An ordered monolayer of the carboxylic acid C7HF5O2 (R-COOH → RCOO* + ½ H2, R = pentafluorophenyl) on clean copper (100) surface (3.94 molecules/nm², 2 per cell) was studied in rev-vdW-DF2, where its number of adsorbate–surface bonds averaged over the molecules equals 2.5 per molecule and its mean d(O_mol–Cu_surf) equals 2.04 Å.
An ordered monolayer of the carboxylic acid C8H8O2 (R-COOH → RCOO* + H*, R = benzyl, H* on a surface anion) on unpassivated (110) face of rutile-structured TiO₂ (5.23 molecules/nm², 2 per cell) was studied in rev-vdW-DF2 (remark: sensitive to the slab's thickness; not every molecule is bonded to the surface; protons moved, so the layer isn't quite the equation's product), where its number of adsorbate–surface bonds averaged over the molecules equals 1 per molecule and its mean d(O_mol–Ti_surf) equals 2.06 Å.
Within rev-vdW-DF2, an ordered monolayer of the carboxylic acid C3H6O2 (R-COOH → RCOO* + ½ H2, R = ethyl) on unfunctionalized NiAl(110) (4.33 molecules/nm², 1 per cell) is found to have a number of adsorbate–surface bonds averaged over the molecules of 2 per molecule and a mean d(O_mol–Al_surf) of 1.90 Å.